Computed values

When CH2N_ad → HCN_ad + H_ad on IrSi (011) (Si-terminated, axes b < a < c) is calculated with harmonic transition-state theory on RPBE//rev-vdW-DF2, the log10 k_fwd (s⁻¹) at 200 °C is -2.3, the log10 k_fwd (s⁻¹) at 300 °C is 0.1, the log10 k_fwd (s⁻¹) at 400 °C is 1.8 and the 300 °C reverse rate constant per site at unit coverages, log10(k/s⁻¹) is 2.9. We ran optB88-vdW//rev-vdW-DF2 on the reaction Cu(CH3N(CH3)CH2C(CH3)O)* → Cu* + CH3N(CH3)CH2C(CH3)O* on Cu(111) (remark: this method puts whole depositions too far uphill) and found that its ΔE_rxn (species adsorbed separately) is 0.61 eV. When VCl3(NCO) → VCl3 + NCO (gas phase) is calculated with ωB97M-V//ωB97X-D3(BJ) (remark: not checked against measurements), the bond dissociation energy D_0 is 2.98 eV. When a 5-layer stack of WSe2 in AbA CaC AbA BaB AcA stacking (atomic planes listed from the bottom, A/B/C for anions and a/b/c for cations) is calculated with optB86b-vdW (remark: not checked against measurements), the ΔV (electrostatic potential averaged over atomic sites, layer 2 − layer 1, counted from the bottom) is 57.2 mV, the ΔV (electrostatic potential averaged over atomic sites, layer 3 − layer 2, counted from the bottom) is -48.6 mV, the ΔV (electrostatic potential averaged over atomic sites, layer 4 − layer 3, counted from the bottom) is -1.7 mV and the ΔV (electrostatic potential averaged over atomic sites, layer 5 − layer 4, counted from the bottom) is -57.7 mV. When the reaction Sn* + F* + CH4(g) → Sn(CH3)* + HF(g) at a top Sn atom (originally bonded to 5 O and 1 F) on fluorinated (110) surface of rutile SnO2 bearing 9.3 F atoms per nm² (1.29 nm² slab cell) is calculated with HSE06-D3(BJ)//r2SCAN+rVV10 (remark: not checked against measurements; a state may be metastable; sensitive to the slab's thickness), the reaction energy of ligand uptake is 0.35 eV. When an O atom (neighbours Ga at 1.84 Å (which has 3 O), Zn at 2.01 Å (4 O), In at 2.23 Å (5 O), Ga at 2.31 Å (5 O); 2.82 Å from the defect) at an O vacancy (charge +1; the missing O was bonded to 2 Ga and 1 Zn; nearest metals Ga at 1.6 Å, Ga at 1.9 Å, Zn at 2.1 Å, Zn at 3.0 Å and In at 3.2 Å) in amorphous In-Ga-Zn oxide (In:Ga:Zn = 2:1:2) is calculated with LAK on r2SCAN geometries (remark: not checked against measurements; a learned potential made the glass; this form is never the stable one in HSE06), the oxygen-17 isotropic hyperfine coupling (HFC) is -40.4 MHz, the ¹⁷O hyperfine principal value (smallest in magnitude) is -30.1 MHz, the intermediate-magnitude principal value of the ¹⁷O hyperfine tensor is -30.5 MHz and the principal ¹⁷O HFCC (largest in magnitude) is -60.5 MHz. When vacancy-assisted silicon migration in Ti2CN (space group #141) (atomically ordered alloy, impurity substituting for titanium and paired with a vacant titanium site) is calculated with RPBE on r2SCAN geometries (remark: the same calculation in r2SCAN missed its lab check), the Q at fixed vacancy concentration is 3.36 eV. When one Ar atom on free-standing monolayer h-BN with a ten-atom hole (two fused rings) whose 8 rim atoms each carry one H (relaxed defect has out-of-plane asymmetry, one face labeled upper, at the transition state for passing through it) is calculated with r2SCAN+rVV10, the maximum atomic displacement in the sheet is 1.24 Å, the energy cost of deforming the sheet is 0.18 eV and the total spin magnetic moment is 0.00 μ_B. When the reaction O-H* + (O)2Al(OiPr)* → (O)3Al* + iPrOH (later ligand exchange; following O-H* + AlMe2(OiPr) → O-AlMe(OiPr)* + CH4 and then O-H* + O-AlMe(OiPr)* → (O)2Al(OiPr)* + CH4; the grafted Al is bonded to two O, one OH and one Si of the surface) on amorphous SiO2 with 4.1 OH/nm² (in-plane supercell area 1.45 nm²) is calculated with transition-state theory on ωB97M-V//r2SCAN+rVV10 (remark: r2SCAN+rVV10 missed its lab check on barriers; one patch of a glass that a learned potential made; the products lie above the transition state), the log10 of the rate constant in s⁻¹ at 100 °C is 5.5, the log10 of the rate constant in s⁻¹ at 200 °C is 6.9, the log10 of the rate constant in s⁻¹ at 300 °C is 7.8 and the log10 of the rate constant in s⁻¹ at 400 °C is 8.4. We ran B3LYP-D4/C-PCM with no outer waters on aqueous [Sb(C2H4NO2)(OH)2(H2O)] (roughly square pyramidal, singlet, ligand bound by 1 amine N and 1 carboxyl O; ligand, in any protonation state: glycinate) and found that its internuclear distance between the most positively charged H and the O bonded to it is 0.970 Å, its ZPE is 309.3 kJ/mol and its number of atoms directly bonded to the antimony atom is 5. We ran r2SCAN ΔSCF on r2SCAN+rVV10 geometries on a surface O atom (bonded to 3 Ti; accepting an H bond from N; 0.1 Å below the adsorbate-free surface's top heavy atom) beside reacted trimethyl(pyrrolidino)silane (turned into C7H18NSi (with H from the slab, with no bond to the surface)) on TiN(111), with a full layer of O in the places of the next N, and H on one O in three (coverage 1.08 per nm²) (remark: its lab check passed, but had no case like this; an idealized termination; other products may be lower; the hole is probably overscreened in this small cell) and found that its O 1s core-level binding energy (CLBE, Fermi-level reference, aligned to one measured peak) is 530.45 eV. When the gas-phase reaction W(NEt2)5 → W(NHEt)(NEt2)4 + C2H4 is calculated with PBE0-D3(BJ), the absolute value of the TS imaginary frequency is 916 cm-1, the transition-state C-H bond length (bond being broken) is 1.690 Å, the transition-state N-C bond length (bond being broken) is 1.531 Å and the d(N-H) of the forming bond in the transition state is 1.152 Å. When the gas-phase reaction [FeBr2]2 → 2 FeBr2 is calculated with a collision-limit estimate on PBE0-D3(BJ) (remark: not checked against measurements; a ground state's spin is unsure), the log10 of an upper bound on the high-pressure rate constant in s⁻¹ at 200 °C is 2.5, the log10 of an upper bound on the high-pressure rate constant in s⁻¹ at 300 °C is 5.3 and the log10 of an upper bound on the high-pressure rate constant in s⁻¹ at 400 °C is 7.3. When an O atom (bonded to 2 Ga and 2 Zn; 3.62 Å from the defect) at interstitial H (charge +1; as a hydroxyl; nearest metals Ga at 2.4 Å, Ga at 2.6 Å, Zn at 2.7 Å, Zn at 2.9 Å and In at 3.2 Å) in amorphous InGaZnO4 of low density (4.75 g/cm³) is calculated with HSE06 on r2SCAN geometries (remark: such values missed their lab check; a learned potential made the glass; the sign means little, as η is near 1), the oxygen-17 quadrupolar coupling C_Q is -2.45 MHz. When Sc/Ta co-substituted Pca2₁ Hf0.5Zr0.5O2 (Sc on 6.25% of cation sites, Ta on 6.25% of cation sites) (zero stress, single Hf14Zr14Sc2Ta2O64 SQS, homogeneous polarization switching via Pbcm, O ions crossing the cation planes) is calculated with r2SCAN+rVV10 (remark: not checked against measurements), the polarization switching barrier is 144.5 meV per formula unit, the energy difference between the reversed and initial states at fixed dopant positions is 0.7 meV per formula unit and the spontaneous polarisation along c, taken as half the switched charge is 67.7 μC cm⁻². When O interstitial impurity inside a free-standing trigonal-prismatic (2H) MoSe2 monolayer is calculated with dielectric-dependent range-separated hybrid r2SCAN, the thermodynamically stable charge state with the Fermi level at mid-gap is 0.00 e, the upper limit of the stable charge-state range is 1 e and the q_min (stable charge states) is -1 e. When an isolated pair of neutral Co and La atoms (lowest electronic state found, classical scattering by the repulsive part of the potential, Co striking La at rest, by laboratory energy) is calculated with scalar-relativistic r2SCAN (remark: not checked against measurements), the S_n(E = 142 eV) is 235 eV Å², the S_n(E = 427 eV) is 472 eV Å², the S_n(E = 1424 eV) is 910 eV Å² and the S_n(E = 4273 eV) is 1460 eV Å². When dissociation of adsorbed SiBrI into SiBr* and I* on Si-terminated TaSi2(10-12) is calculated with RPBE//rev-vdW-DF2, the activation energy (E_a) relative to the adsorbed reactant state is 0.05 eV. When the aqueous Al(OH)2(H2O)-NHAl(OH)2(H2O) + OH⁻ reaction (Al–N cleavage, AlN cluster model) (3 additional explicit water molecules, 1 M etchant, hydrolysis) is calculated with r2SCAN-D4/SMD//B3LYP-D4 (remark: this method missed its lab check; includes the metal's uptake of water; the metal may hold too few waters; forms with a further bridge, which can be much lower, were left out), the free energy of the pre-reaction complex with respect to the isolated reactants at 25 °C is -56.5 kJ/mol, the activation free energy ΔG‡ for breaking the Al-N bond at 25 °C (referenced to infinitely separated reactants) is -10.5 kJ/mol and the G(product complex) − G(separated reactants) at 25 °C is -88.1 kJ/mol. We ran PBEsol on r2SCAN geometries on Ti on Au's site at the top of the slip by 1/6[11-2] on (111) in Au (space group Fm-3m) (remark: not checked against measurements) and found that its segregation energy at the site closest to the fault plane (negative = bound) is 0.112 eV and its segregation energy at the lowest-energy site near the fault (negative = bound) is 0.006 eV. When V_{Zn} in B4 ZnO (μ_tot(q = -1) = 1 μB, μ_tot(q = -2) = 0 μB) is calculated with DD-r2SCAN (remark: such values missed their lab check), the vertical photoluminescence energy for electron capture at charge -1 is 0.76 eV, the vertical photoionisation energy for electron release from charge state -2 is 2.49 eV, the vertical optical emission energy, defect to valence band, charge -2 before capture is 0.86 eV and the vertical optical transition energy for hole ionization at q = -1 is 2.59 eV. When the 8-formula-unit anatase TiO2 cell containing 1 substitutional La_Ti and 1 interstitial H_i (lowest in energy of the arrangements tried, cell shape and volume relaxed, space group P1) is calculated with DFT-PBEsol (remark: not checked against measurements), the lowest non-acoustic phonon frequency at the gamma point (25-atom cell, LO-TO splitting omitted) is 57 cm-1 and the ω_max(Γ) (optical modes, 25-atom cell, no LO-TO splitting) is 3288 cm-1. When O on N's site in Si2N2O (space group Cmc21) (charge 0, spin 1/2, about C1 symmetry) is calculated with r2SCAN on HSE06 geometries (remark: this charge is never the stable one), the N↑ − N↓ summed over all N atoms is 0.21 electrons, the N↑ − N↓ summed over all O atoms is 0.14 electrons and the N↑ − N↓ summed over all Si atoms is 0.65 electrons. We ran ωB97X-D3(BJ) on gaseous SiCl2(OH)2⁺ (doublet, cation of: dichlorodihydroxysilane) and found that its centre-to-ligand Si–Cl distance is 2.086 Å, its centre-to-ligand Si–O distance is 1.579 Å, its θ_Cl-Si-Cl is 79 °, its smallest angle subtended at silicon by its chlorine and oxygen neighbours is 112 °, its maximum Cl–Si–O valence angle is 116 ° and its θ_O-Si-O is 117 °.